Relaxed structures from a DFT study of N on C's site at the Si core of the 90° Shockley partial in SiC (F-43m)

They can include metastable forms and reference structures, such as a clean host or a free molecule. Learned potentials proposed many of the starting structures, and made any amorphous part.

The defect in the dipole's cell (C287NSi288, charge +1), relaxed in r2SCAN:
576
Lattice="15.0888 -15.1411 0.0158 16.9147 15.1411 -0.0209 0 0 12.3218" pbc="T T T"
Si 17.458 -12.287 0.011
C 12.053 -10.413 0.01
Si 13.836 -9.778 0.009
C 8.439 -7.872 0.014
C 13.823 -7.882 0.006
Si 15.609 -7.255 0.006
C 15.645 -5.364 0.005
C 20.927 -5.383 0.006
Si 22.7 -4.787 0.022
Si 6.593 -4.697 0.012
Si 17.434 -4.735 0.003
C 22.753 -2.901 0.024
C 27.844 -2.916 0.008
C 12.197 -2.823 0.002
C 17.54 -2.846 0.001
Si 2.864 -2.196 0.017
Si 14.042 -2.195 0.003
C 2.619 -0.31 0.031
C 14.297 -0.313 0.004
Si 0.808 0.322 0.003
Si 6.053 0.357 0.018
C 16.28 2.212 -0.002
C 27.267 2.16 0.005
Si 18.082 2.842 -0.005
Si 29.043 2.83 -0.006
Si 12.827 2.901 0.001
C 18.153 4.733 0.001
C 23.548 4.685 0.028
C 12.867 4.765 0.005
Si 25.35 5.333 0.003
Si 14.63 5.379 0.003
Si 19.949 5.353 0.005
C 9.339 7.241 -0.003
C 14.635 7.255 0.006
C 19.965 7.253 0.002
Si 11.103 7.852 0.02
Si 16.398 7.887 0
Si 21.752 7.884 0.008
C 11.08 9.715 0.047
C 16.36 9.774 -0.004
C 21.727 9.789 -0.004
Si 12.825 10.355 0.006
Si 18.121 10.407 -0.005
C 18.027 12.297 -0.015
Si 14.468 12.908 -0.017
Si 10.918 0.506 0.141
Si 23.544 2.756 0.065
Si 24.523 -2.324 0.17
C 25.057 -0.499 0.606
Si 8.818 0.509 1.169
C 26.59 -0.492 1.316
C 9.405 -2.73 1.443
C 13.052 -12.934 1.546
C 14.738 -10.406 1.548
C 20.032 -10.37 1.53
Si 16.506 -9.772 1.547
C 11.128 -7.883 1.546
C 16.491 -7.886 1.545
C 21.776 -7.884 1.538
Si 12.93 -7.253 1.547
Si 18.262 -7.252 1.544
C 12.964 -5.351 1.547
C 18.293 -5.371 1.543
C 7.545 -5.293 1.545
Si 20.068 -4.755 1.545
Si 9.364 -4.659 1.507
Si 14.773 -4.73 1.546
C 20.151 -2.87 1.54
C 14.88 -2.837 1.548
Si 16.7 -2.204 1.54
Si 11.34 -2.147 1.527
C 22.173 -0.382 1.489
C 16.938 -0.318 1.526
Si 18.765 0.311 1.498
Si 30.172 0.313 1.511
C 3.261 2.227 1.533
C 13.649 2.22 1.541
C 18.962 2.199 1.528
C 8.449 2.319 1.466
Si 20.796 2.804 1.534
Si 4.982 2.902 1.516
Si 10.202 2.95 1.525
Si 15.428 2.851 1.541
C 15.495 4.737 1.542
C 20.846 4.71 1.543
C 26.242 4.671 1.538
C 10.22 4.796 1.538
Si 6.697 5.402 1.508
Si 11.99 5.382 1.545
Si 17.275 5.368 1.541
C 17.289 7.259 1.541
C 22.665 7.254 1.549
Si 13.746 7.873 1.547
Si 19.068 7.889 1.541
C 13.712 9.75 1.549
C 19.038 9.787 1.536
Si 15.459 10.395 1.537
Si 20.815 10.428 1.537
C 15.369 12.281 1.524
Si 17.105 12.931 1.525
C 16.888 14.821 1.518
Si 14.813 -12.295 1.55
Si 11.13 -9.802 1.551
Si 23.546 -7.293 1.55
Si 7.541 -7.23 1.559
C 23.542 -5.446 1.559
Si 25.291 -4.838 1.625
C 3.823 -2.815 1.554
Si 21.925 -2.273 1.554
Si 26.964 -2.329 1.555
Si 5.601 -2.141 1.567
C 5.337 -0.259 1.613
C 11.759 -0.298 1.589
Si 3.478 0.344 1.564
Si 13.505 0.331 1.559
Si 26.268 2.728 1.552
Si 22.653 5.327 1.568
C 11.988 7.244 1.556
C 25.263 -2.995 1.715
C 24.384 2.109 1.656
Si 23.92 0.232 1.869
C 9.094 -0.277 2.893
Si 8.6 -2.101 3.02
C 29.278 -0.335 3.011
Si 21.342 0.268 3.019
Si 27.4 0.266 2.963
Si 7.578 2.949 3.015
C 7.58 4.801 3.042
C 15.715 -12.927 3.089
Si 17.463 -12.286 3.093
C 12.049 -10.42 3.088
C 17.395 -10.404 3.087
Si 13.834 -9.782 3.087
Si 19.15 -9.762 3.081
C 8.439 -7.879 3.096
C 13.822 -7.886 3.086
C 19.132 -7.891 3.083
Si 15.608 -7.257 3.085
Si 20.896 -7.275 3.08
Si 10.235 -7.23 3.083
C 15.645 -5.367 3.084
C 20.904 -5.418 3.085
C 10.253 -5.299 3.07
Si 22.669 -4.846 3.092
Si 12.08 -4.703 3.086
Si 17.433 -4.736 3.083
Si 6.647 -4.638 3.093
C 22.676 -3.02 3.089
C 27.847 -2.902 3.102
C 12.162 -2.804 3.095
C 17.537 -2.849 3.08
C 6.644 -2.669 3.092
Si 2.863 -2.198 3.089
Si 14.027 -2.189 3.09
Si 19.328 -2.224 3.077
C 2.625 -0.308 3.088
C 14.299 -0.307 3.111
C 19.548 -0.336 3.056
Si 0.821 0.323 3.071
Si 10.868 0.35 3.091
Si 16.109 0.324 3.085
C 11.016 2.238 3.06
C 16.287 2.212 3.078
C 21.659 2.157 3.096
C 27.243 2.166 3.065
C 5.823 2.349 3.068
Si 18.089 2.841 3.073
Si 29.031 2.82 3.06
Si 12.792 2.857 3.076
C 12.846 4.736 3.083
C 18.159 4.735 3.078
C 23.545 4.683 3.128
Si 25.35 5.329 3.086
Si 9.343 5.401 3.074
Si 14.619 5.364 3.082
Si 19.956 5.357 3.082
C 14.628 7.245 3.085
C 9.338 7.252 3.082
C 19.975 7.264 3.08
Si 11.106 7.848 3.102
Si 16.394 7.882 3.081
Si 21.768 7.903 3.085
C 11.09 9.699 3.129
C 16.358 9.77 3.077
C 21.76 9.829 3.075
Si 12.825 10.359 3.094
Si 18.12 10.405 3.074
C 18.025 12.295 3.065
Si 14.463 12.917 3.056
Si 6.015 0.501 3.216
Si 23.533 2.757 3.185
Si 24.357 -2.348 3.267
C 23.845 -0.513 3.732
Si 8.108 0.513 4.247
C 22.306 -0.502 4.405
C 26.733 -0.379 4.548
C 13.038 -12.937 4.622
Si 14.807 -12.3 4.628
C 14.734 -10.409 4.628
C 20.03 -10.367 4.631
Si 11.148 -9.78 4.629
Si 16.504 -9.775 4.627
C 11.138 -7.87 4.623
C 16.488 -7.889 4.626
C 21.778 -7.882 4.621
Si 18.259 -7.257 4.622
Si 23.546 -7.283 4.637
Si 7.54 -7.232 4.636
Si 12.935 -7.248 4.624
C 12.97 -5.351 4.621
C 18.287 -5.377 4.624
C 23.544 -5.429 4.645
C 7.545 -5.297 4.635
Si 20.061 -4.768 4.623
Si 9.362 -4.662 4.622
Si 14.777 -4.73 4.623
C 20.136 -2.894 4.621
C 3.806 -2.834 4.626
C 14.887 -2.841 4.622
C 9.399 -2.733 4.621
Si 21.908 -2.329 4.611
Si 26.958 -2.272 4.632
Si 11.297 -2.15 4.649
Si 16.703 -2.204 4.62
Si 5.567 -2.142 4.633
C 16.941 -0.319 4.62
Si 3.417 0.336 4.647
Si 13.442 0.342 4.646
Si 18.745 0.314 4.603
Si 30.151 0.31 4.57
C 3.254 2.227 4.623
C 13.638 2.222 4.62
C 18.95 2.205 4.617
C 8.439 2.32 4.55
Si 15.426 2.848 4.617
Si 20.776 2.818 4.621
Si 26.338 2.808 4.637
Si 4.978 2.907 4.621
Si 10.196 2.904 4.597
C 15.493 4.735 4.621
C 20.839 4.72 4.627
C 26.278 4.716 4.622
C 10.215 4.767 4.609
Si 22.646 5.339 4.649
Si 6.698 5.4 4.594
Si 11.984 5.372 4.626
Si 17.274 5.364 4.619
C 11.986 7.236 4.638
C 17.288 7.255 4.62
C 22.662 7.26 4.63
Si 13.746 7.868 4.627
Si 19.067 7.884 4.619
C 13.714 9.742 4.627
C 19.034 9.779 4.614
Si 15.459 10.396 4.615
Si 20.809 10.419 4.612
C 15.368 12.286 4.602
Si 17.106 12.932 4.601
C 16.89 14.824 4.585
Si 25.3 -4.826 4.684
C 25.277 -2.974 4.74
C 5.163 -0.284 4.685
C 11.578 -0.268 4.694
C 24.557 2.143 4.741
Si 24.988 0.259 4.954
C 7.828 -0.285 5.958
Si 21.515 0.259 6.048
Si 8.317 -2.13 6.087
C 19.636 -0.339 6.102
C 29.36 -0.339 6.126
Si 27.566 0.264 6.081
C 5.874 2.249 6.148
C 21.691 2.158 6.138
Si 7.588 2.935 6.102
C 7.578 4.788 6.128
Si 9.344 5.388 6.147
C 18.028 12.297 6.147
Si 14.468 12.908 6.143
C 15.709 -12.927 6.171
Si 17.457 -12.287 6.172
C 12.053 -10.413 6.171
C 17.395 -10.4 6.169
Si 13.836 -9.778 6.17
Si 19.148 -9.744 6.163
C 8.439 -7.873 6.18
C 13.823 -7.882 6.167
C 19.137 -7.872 6.164
Si 15.609 -7.255 6.166
Si 20.906 -7.255 6.162
Si 10.24 -7.24 6.164
C 15.645 -5.364 6.166
C 20.927 -5.383 6.167
C 10.268 -5.325 6.152
Si 22.7 -4.787 6.183
Si 6.593 -4.697 6.17
Si 12.092 -4.716 6.162
Si 17.434 -4.735 6.164
C 22.753 -2.901 6.185
C 27.844 -2.916 6.168
C 6.525 -2.805 6.196
C 12.199 -2.823 6.157
C 17.54 -2.846 6.161
Si 2.866 -2.196 6.168
Si 14.044 -2.195 6.161
Si 19.34 -2.222 6.153
C 2.618 -0.311 6.195
C 14.297 -0.313 6.164
Si 0.808 0.322 6.166
Si 16.099 0.324 6.151
Si 6.054 0.357 6.179
C 16.28 2.212 6.159
C 27.267 2.16 6.166
C 11.074 2.348 6.153
Si 18.082 2.843 6.155
Si 23.544 2.756 6.226
Si 29.043 2.83 6.154
Si 12.828 2.902 6.16
C 18.154 4.733 6.161
C 23.548 4.684 6.189
C 12.867 4.765 6.166
Si 25.349 5.332 6.166
Si 14.63 5.379 6.163
Si 19.949 5.353 6.165
C 9.339 7.241 6.158
C 14.635 7.255 6.167
C 19.965 7.253 6.163
Si 11.103 7.852 6.18
Si 16.398 7.887 6.16
Si 21.752 7.885 6.166
C 11.08 9.714 6.208
C 16.36 9.774 6.157
C 21.727 9.789 6.157
Si 12.825 10.355 6.166
Si 18.122 10.407 6.152
Si 24.523 -2.324 6.331
Si 10.922 0.506 6.293
C 25.057 -0.499 6.767
Si 8.822 0.515 7.31
C 26.59 -0.492 7.477
C 9.412 -2.737 7.598
C 8.451 2.318 7.627
C 13.052 -12.934 7.707
Si 14.813 -12.295 7.711
C 14.738 -10.406 7.709
C 20.031 -10.37 7.692
Si 11.131 -9.804 7.712
Si 16.506 -9.773 7.708
C 11.129 -7.884 7.707
C 16.491 -7.886 7.706
C 21.776 -7.884 7.699
Si 12.931 -7.254 7.708
Si 18.262 -7.252 7.705
Si 23.546 -7.293 7.711
Si 7.54 -7.232 7.723
C 12.966 -5.351 7.708
C 18.293 -5.37 7.704
C 23.542 -5.446 7.72
C 7.54 -5.275 7.718
Si 20.068 -4.754 7.706
Si 9.369 -4.669 7.671
Si 14.776 -4.73 7.706
C 20.151 -2.87 7.7
C 3.816 -2.82 7.721
C 14.883 -2.836 7.708
Si 21.925 -2.273 7.714
Si 26.964 -2.329 7.716
Si 5.579 -2.157 7.73
Si 16.703 -2.204 7.7
Si 11.376 -2.141 7.684
C 22.173 -0.382 7.65
C 11.762 -0.292 7.75
C 16.939 -0.318 7.687
Si 3.478 0.339 7.728
Si 13.511 0.334 7.719
Si 18.765 0.311 7.659
Si 30.171 0.313 7.672
C 3.263 2.223 7.695
C 13.651 2.222 7.702
C 18.962 2.2 7.689
Si 26.268 2.727 7.713
Si 20.796 2.803 7.694
Si 4.982 2.904 7.677
Si 15.43 2.852 7.701
Si 10.204 2.952 7.684
C 15.496 4.737 7.703
C 20.846 4.71 7.704
C 26.243 4.67 7.7
C 10.22 4.797 7.699
Si 22.653 5.326 7.728
Si 6.697 5.402 7.668
Si 11.99 5.383 7.705
Si 17.275 5.367 7.701
C 11.988 7.244 7.717
C 17.288 7.259 7.702
C 22.665 7.255 7.711
Si 13.746 7.873 7.708
Si 19.066 7.887 7.7
C 13.712 9.75 7.709
C 19.035 9.785 7.696
Si 15.459 10.395 7.697
Si 20.808 10.422 7.691
C 15.368 12.28 7.684
Si 17.103 12.93 7.684
C 16.886 14.821 7.679
Si 25.291 -4.838 7.786
C 5.354 -0.279 7.787
C 24.384 2.109 7.817
C 25.263 -2.995 7.876
Si 23.92 0.232 8.03
C 9.1 -0.258 9.052
Si 27.4 0.265 9.124
C 15.715 -12.927 9.25
C 12.05 -10.42 9.249
C 17.396 -10.405 9.248
Si 13.834 -9.782 9.248
Si 19.149 -9.761 9.242
C 13.823 -7.886 9.247
C 19.132 -7.89 9.243
Si 15.609 -7.257 9.246
Si 20.895 -7.275 9.241
Si 10.238 -7.234 9.244
C 15.646 -5.366 9.245
C 20.904 -5.418 9.246
C 10.257 -5.3 9.231
Si 12.087 -4.705 9.247
Si 17.434 -4.736 9.244
C 17.537 -2.848 9.241
Si 2.85 -2.2 9.25
Si 19.329 -2.224 9.238
Si 8.777 -2.061 9.176
C 2.622 -0.312 9.249
C 19.548 -0.335 9.217
C 29.277 -0.335 9.172
Si 0.817 0.323 9.231
Si 16.112 0.325 9.246
Si 21.342 0.268 9.18
C 11.019 2.244 9.221
C 16.288 2.213 9.239
C 27.243 2.165 9.226
C 5.825 2.349 9.229
Si 18.089 2.841 9.234
Si 29.031 2.82 9.221
Si 12.797 2.86 9.237
Si 7.581 2.95 9.175
C 12.847 4.737 9.244
C 18.159 4.735 9.239
C 7.58 4.801 9.203
Si 25.351 5.327 9.247
Si 9.343 5.402 9.234
Si 14.62 5.364 9.243
Si 19.955 5.355 9.243
C 14.627 7.245 9.246
C 9.338 7.252 9.243
C 19.974 7.264 9.241
Si 16.393 7.881 9.242
Si 21.765 7.895 9.246
C 16.356 9.769 9.238
C 21.751 9.829 9.236
Si 18.116 10.403 9.235
C 18.018 12.293 9.225
Si 14.462 12.917 9.217
Si 17.464 -12.288 9.254
C 8.44 -7.879 9.257
Si 22.669 -4.846 9.253
Si 6.62 -4.662 9.254
C 22.676 -3.02 9.25
C 27.847 -2.903 9.263
C 12.173 -2.803 9.257
N 6.512 -2.73 9.255
Si 14.039 -2.188 9.252
C 14.301 -0.306 9.272
Si 10.888 0.366 9.254
C 21.66 2.157 9.257
Si 23.533 2.756 9.346
C 23.545 4.683 9.289
Si 11.106 7.848 9.263
C 11.09 9.7 9.29
Si 12.825 10.358 9.255
Si 24.357 -2.348 9.428
Si 6.024 0.506 9.377
C 23.845 -0.513 9.893
Si 8.11 0.52 10.423
C 22.306 -0.502 10.566
C 26.733 -0.38 10.709
Si 30.15 0.31 10.731
C 8.443 2.323 10.711
C 16.888 14.824 10.745
C 13.038 -12.938 10.783
Si 14.807 -12.3 10.789
C 14.734 -10.41 10.789
C 20.03 -10.366 10.791
Si 11.149 -9.781 10.79
Si 16.504 -9.776 10.788
C 11.139 -7.871 10.784
C 16.488 -7.889 10.787
C 21.778 -7.882 10.782
Si 18.259 -7.256 10.784
Si 23.546 -7.283 10.799
Si 7.538 -7.234 10.794
Si 12.937 -7.249 10.786
C 12.972 -5.351 10.783
C 18.287 -5.377 10.785
C 23.544 -5.429 10.806
C 7.539 -5.279 10.784
Si 20.061 -4.768 10.784
Si 25.3 -4.826 10.845
Si 9.365 -4.67 10.779
Si 14.779 -4.73 10.785
C 20.136 -2.894 10.782
C 3.794 -2.841 10.782
C 14.889 -2.841 10.786
C 9.402 -2.734 10.782
Si 21.908 -2.329 10.773
Si 26.958 -2.272 10.793
Si 5.535 -2.158 10.796
Si 16.704 -2.204 10.782
Si 11.326 -2.143 10.815
C 5.173 -0.303 10.832
C 16.942 -0.319 10.782
Si 3.418 0.33 10.804
Si 13.448 0.345 10.809
Si 18.746 0.315 10.764
C 3.257 2.223 10.782
C 13.639 2.224 10.782
C 18.95 2.205 10.778
Si 15.427 2.849 10.778
Si 20.777 2.818 10.782
Si 26.338 2.807 10.798
Si 4.978 2.91 10.781
Si 10.199 2.907 10.762
C 15.493 4.735 10.782
C 20.839 4.721 10.788
C 26.278 4.714 10.783
C 10.216 4.769 10.77
Si 22.646 5.338 10.81
Si 6.699 5.401 10.755
Si 11.985 5.373 10.787
Si 17.274 5.364 10.78
C 11.986 7.236 10.799
C 17.287 7.254 10.781
C 22.662 7.261 10.791
Si 13.746 7.868 10.788
Si 19.065 7.882 10.782
C 13.714 9.742 10.789
C 19.03 9.777 10.775
Si 15.458 10.396 10.777
Si 20.801 10.412 10.78
C 15.366 12.286 10.763
Si 17.103 12.932 10.764
C 25.277 -2.974 10.901
C 11.58 -0.264 10.855
C 24.557 2.143 10.902
Si 24.988 0.259 11.115
C 7.829 -0.283 12.124
Si 21.515 0.259 12.209
Si 27.566 0.264 12.243
C 15.709 -12.927 12.331
C 17.395 -10.4 12.328
Si 19.148 -9.744 12.324
C 19.137 -7.872 12.324
Si 20.906 -7.255 12.323
Si 10.24 -7.24 12.324
C 10.267 -5.323 12.308
Si 12.092 -4.716 12.322
C 6.523 -2.804 12.299
Si 19.34 -2.222 12.314
Si 8.316 -2.129 12.257
C 19.636 -0.339 12.264
C 29.36 -0.339 12.287
Si 16.099 0.324 12.314
C 5.874 2.249 12.302
C 21.691 2.158 12.299
C 11.074 2.348 12.315
Si 7.588 2.935 12.264
C 7.578 4.788 12.289
Si 9.344 5.388 12.309
